DFT results

| compound | space group | functional | remark | result |
|---|---|---|---|---|
| ZnNiP<sub>2</sub>S<sub>6</sub> | P2<sub>1</sub> | r2SCAN+rVV10 | - | formation energy -0.47 eV/atom |
| W<sub>2</sub>Sb<sub>4</sub>O<sub>13</sub> | P1 | r2SCAN+U | the crystal is unstable | energy to give off O2 0.71 eV per molecule |
| strontium zirconium nitride Sr<sub>2</sub>Zr<sub>3</sub>N<sub>5</sub> | P2<sub>1</sub>/m | DFT (PBEsol) | - | formation energy -1.54 eV/atom |
| CaY<sub>6</sub>ThCON<sub>6</sub> | P4/mmm | r2SCAN+rVV10 | - | density 6.32 g/cm³; cohesive energy 6.57 eV/atom; states at Fermi level 0.125 per eV per atom |